DFT results

- Ag-Cu-Pd-Sn compound AgCuPdSn (Pm): r²SCAN+rVV10 electronic DOS in a window of about ±0.2 eV centered on the Fermi energy 0.331 states/eV per atom
- TiVO4 (titanium vanadium oxide) (I-4m2), ε_biax = +1% in the (110) plane: GGA-PBE electronic DOS in a window of about ±0.2 eV centered on the Fermi energy 0.510 states/eV per atom, spin polarisation of the electronic states near the Fermi level 96.07 %, maximum spin magnetic moment on a single atom 1.090 μ_B
- VWO5 (I4mm): r2SCAN meta-GGA electronic DOS in a window of about ±0.2 eV centered on the Fermi energy 0.317 states/eV per atom
- Mg-Al compound Mg3Al (Pm-3m): GGA-PBEsol electronic DOS in a window of about ±0.2 eV centered on the Fermi energy 0.405 states/eV per atom, Fermi velocity averaged over the Fermi surface 10.08 10⁵ m/s, VRH shear modulus G 24.64 GPa, VRH-averaged elastic modulus E 62.86 GPa, second-order elastic constant C11 73.47 GPa, second-order elastic constant C12 33.19 GPa